At the RPBE//r²SCAN+rVV10 level, the reaction Ru(cymene)(chd) → Ru(cymene)* + chd (with further changes of bonds; Ru(cymene)(chd) = (1,3-cyclohexadiene)(p-cymene)ruthenium) on O-terminated TiN(111) with 1 ML O on the sites of the next N layer and H on 1/3 of the O atoms (lateral cell area: 0.93 nm²) (remark: r2SCAN+rVV10 missed its lab check on barriers; crowded by its periodic images; other bonds change too) shows an activation barrier (from the adsorbed state) of 2.03 eV and a transition-state energy (relative to the separated reactants) of 2.39 eV.

At the transition-state theory on HSE06-D3(BJ)//r²SCAN+rVV10 level, MoCl5 adsorbed on a full inhibitor layer of trimethoxy(phenyl)silane (bound by SiPh(OMe)3 + H* → SiC8H11O2* + CH4O; 1.8 per nm²), less one molecule per cell, on amorphous Al2O3 with 7.2 OH/nm² (cell footprint 1.11 nm², gas pressure set to 10 Pa) (remark: not checked against measurements; one patch of a glass that a learned potential made; the slab has a lower form; with estimated vibrations) shows a log10 of the equilibrium fractional coverage by the intact molecule, ignoring reactions (400 °C) of -0.8.

At the transition-state theory on HSE06-D3(BJ)//r²SCAN+rVV10 level, the reaction CoCp(CO)2 → Co(C5H5)(CO)* + CO (CoCp(CO)2 = dicarbonyl(cyclopentadienyl)cobalt) at a full inhibitor layer of acetic acid (bound by AcOH + OH* → C2H3O2* + H2O; 3.4 per nm²) on amorphous SiO2 with 4.1 OH/nm² (cell footprint 1.45 nm², gas pressure set to 10 Pa) (remark: not checked against measurements; from a constrained structure, not a true saddle; one patch of a glass that a learned potential made; the slab has a lower form; with estimated vibrations) shows a log10 of the rate constant of the reaction from the adsorbed state in s⁻¹ (250 °C) of -7.6.

According to transition-state theory on HSE06-D3(BJ)//r²SCAN+rVV10, the reaction Si-H* + Hf(OiPr)4 → Si-Hf(OiPr)3* + iPrOH (Hf(OiPr)4 = tetraisopropoxohafnium) on Si(100)-(2×1), with one H on each dimer atom (2.36 nm² cell, gas at 10 Pa) (remark: r2SCAN+rVV10 missed its lab check on sticking probabilities; with estimated vibrations) has a log10 of the net rate per site in s⁻¹, ignoring competing reactions (150 °C) of -5.1, a log10 of the net rate per site in s⁻¹, ignoring competing reactions (250 °C) of -4.7, a log10 of the net rate per site in s⁻¹, ignoring competing reactions (350 °C) of -4.4 and a log10 of the net rate per site in s⁻¹, ignoring competing reactions (450 °C) of -4.2.

At the r²SCAN+rVV10 level, the reaction Cl* + Hf(MeCp)2Me(OMe) → Me* + Hf(MeCp)2Cl(OMe) (Hf(MeCp)2Me(OMe) = methoxo(methyl)bis(methylcyclopentadienyl)hafnium) on Cl-terminated monoclinic HfO2(-111) (2.3 terminal and 6.9 bridging Cl nm⁻²) (lateral cell area: 1.31 nm²) (remark: this method missed its lab check on barriers; includes the strain of a crowded layer) shows an activation barrier (from the adsorbed state) of 1.71 eV and a transition-state energy (relative to the separated reactants) of 0.95 eV.

At the transition-state theory on rev-vdW-DF2//r²SCAN+rVV10 level, MoCl5 adsorbed on a full inhibitor layer of 3-hexyne (bound by hexyne → C6H9* + ½ H2; 3.2 per nm²) on uncovered cubic TaN(100) in a distorted form (cell footprint 1.54 nm², gas pressure set to 10 Pa) (remark: not checked against measurements; each molecule is taken to wait as the bound ion; its electronic state is in doubt; the adsorbed precursor is ionized, so this holds only at about one per cell; the ideal slab's distortion is peculiar to this cell; with estimated vibrations) shows a log10 of the equilibrium fractional coverage by the intact molecule, ignoring reactions (400 °C) of -3.3.

At the optB88-vdW//r²SCAN+rVV10 level, the reaction Mo(cht)(CO)3 → C10H7MoO3* + H* (by C-H scission; Mo(cht)(CO)3 = tricarbonyl(cycloheptatriene)molybdenum) at a full inhibitor layer of butanal (bound by butanal → C4H7O* + ½ H2; 4.0 per nm²), less one molecule per cell, on bare tungsten(110) (lateral cell area: 1.48 nm²) (remark: not checked against measurements; the inhibitors move aside, over an unknown barrier) shows a transition-state energy (relative to the separated reactants) of -0.01 eV, an activation barrier (from the adsorbed state) of 2.50 eV and a shift of the transition-state energy by the inhibitor (inhibited less uninhibited surface, each at its best site) of 4.70 eV.

According to RPBE//r²SCAN+rVV10, the reaction Ru(acac)2(CO)2 → C12H13O6Ru* + H* (by C-H scission; Ru(acac)2(CO)2 = bis(acetylacetonato)dicarbonylruthenium) on bare molybdenum(110) (lateral cell area: 1.54 nm²) (remark: not checked against measurements) has a reaction energy (from the separated reactants to the adsorbed products, with the surface annealed) of -1.94 eV.

At the transition-state theory on optB88-vdW//r²SCAN+rVV10 level, the reaction Ru(acac)3 → RuC15H21O6* (in which its C bonds to the surface's O; Ru(acac)3 = tris(acetylacetonato)ruthenium) on hydroxylated monoclinic ZrO2(-111), with 4.5 bridging OH per nm² (1.33 nm² cell, gas at 10 Pa) (remark: r2SCAN+rVV10 missed its lab check on sticking probabilities; a lower, reacted state exists; crowded by its periodic images; the product can fall back, so it assumes a further step that takes 1 s) shows a log10 of the net rate per site in s⁻¹, ignoring competing reactions (150 °C) of -1.6, a log10 of the net rate per site in s⁻¹, ignoring competing reactions (250 °C) of -4.6, a log10 of the net rate per site in s⁻¹, ignoring competing reactions (350 °C) of -6.8 and a log10 of the net rate per site in s⁻¹, ignoring competing reactions (450 °C) of -8.4.

At the HSE06-D3(BJ)//r²SCAN+rVV10 level, the reaction O-[C3H9Si]* + Ru(EtCp)2 → O-Ru(EtCp)* + [C3H9Si]EtCp (Ru(EtCp)2 = bis(ethylcyclopentadienyl)ruthenium) at a full inhibitor layer of (dimethylamino)trimethylsilane (bound by SiMe3(NMe2) + H* → SiC3H9* + C2H7N; 2.3 per nm²) on hydroxylated rutile SnO2(110), with 4.7 terminal OH and 4.7 bridging OH per nm² (1.29 nm² cell) (remark: not checked against measurements; from a constrained structure, not a true saddle; sensitive to the slab's thickness) shows a transition-state energy (relative to the separated reactants) of 5.74 eV and an activation barrier (from the adsorbed state) of 6.30 eV.

According to rev-vdW-DF2//r²SCAN+rVV10, the reaction Hf(OtBu)4 → Hf(OtBu)3* + OtBu* (Hf(OtBu)4 = tetrakis(tert-butoxo)hafnium) on Ru(0001), with a quarter layer of O in hcp hollows (2×2) (1.76 nm² cell) (remark: r2SCAN+rVV10 missed its lab check on barriers; the saddle covers only part of the step; the saddle may be that of another motion) has a transition-state energy (relative to the separated reactants) of -1.17 eV.

At the transition-state theory on r²SCAN+rVV10 level, the reaction [C3H2N2]H* + Ru(EtCp)2 → [C3H2N2]Ru(EtCp)* + EtCpH (Ru(EtCp)2 = bis(ethylcyclopentadienyl)ruthenium) at a full inhibitor layer of imidazole (bound by imidazole → C3H3N2* + ½ H2; 6.1 per nm²), less one molecule per cell, on bare copper(111) (cell footprint 1.48 nm², gas pressure set to 10 Pa) (remark: not checked against measurements; a higher saddle may lie on the way; a spectator ligand has slipped on or left its metal; an unconfirmed saddle; the separated products may be too high; with estimated vibrations) shows a log10 of the net rate per site in s⁻¹, ignoring competing reactions (150 °C) of -34.8, a log10 of the net rate per site in s⁻¹, ignoring competing reactions (250 °C) of -28.2 and a log10 of the net rate per site in s⁻¹, ignoring competing reactions (350 °C) of -23.8.

According to rev-vdW-DF2//r²SCAN+rVV10, the reaction O-H* + MoCl5 → O-MoCl4* + HCl at a full inhibitor layer of acetic acid (bound by AcOH + OH* → C2H3O2* + H2O; 3.4 per nm²) on amorphous WO3 surface bearing 4.1 OH groups per square nanometer, a model of the native oxide on W metal (lateral cell area: 1.46 nm²) (remark: not checked against measurements; a product has no bond to the surface, and might desorb; a surface atom is drawn up, over an unknown barrier; may be too low, as electrons probably enter the slab's coarsely sampled conduction band; one patch of a glass that a learned potential made) has a reaction energy (from the separated reactants to the adsorbed products) of -0.73 eV and a reaction energy (from the separated reactants to the separated products) of -0.38 eV.

According to transition-state theory on r²SCAN+rVV10, bis(cyclopentadienyl)ruthenium adsorbed on amorphous MoO3, OH coverage 4.1 nm⁻² (native MoOx model) (cell footprint 1.46 nm², gas pressure set to 10 Pa) (remark: not checked against measurements; a structure isn't fully relaxed; an electron probably moves on adsorption; one patch of a glass that a learned potential made; the adsorbed molecule is an ion) has a log10 of the equilibrium fractional coverage by the intact molecule, ignoring reactions (250 °C) of -2.2.

According to optB88-vdW//r²SCAN+rVV10, the reaction Ru(EtCp)2 → C14H17Ru* + H* (by C-H scission; Ru(EtCp)2 = bis(ethylcyclopentadienyl)ruthenium) at a full inhibitor layer of aniline (bound by aniline → C6H6N* + H*; 2.7 per nm²), less one molecule per cell, on clean NiSi(010) (Pnma setting, b the shortest axis) (lateral cell area: 1.13 nm²) (remark: not checked against measurements; the slab has a lower form) has a transition-state energy (relative to the separated reactants) of -0.10 eV, a shift of the transition-state energy by the inhibitor (inhibited less uninhibited surface, each at its best site) of 0.87 eV and a reaction energy (from the separated reactants to the adsorbed products) of -0.15 eV.

At the rev-vdW-DF2//r²SCAN+rVV10 level, the reaction C6H15O3Si* → C6H14O3Si + H* at a full inhibitor layer of trimethoxy(propyl)silane (bound by Si(nPr)(OMe)3 → SiC6H15O3* + ½ H2; 1.8 per nm²) on bare platinum(111) (lateral cell area: 1.67 nm²) (remark: r2SCAN+rVV10 missed its lab check on layers' densities and losses) shows an activation barrier of 0.78 eV, a reaction energy (to the adsorbed products) of 0.38 eV, a reaction energy (to the separated products) of 1.70 eV and a desorption energy of the gaseous product of 1.32 eV.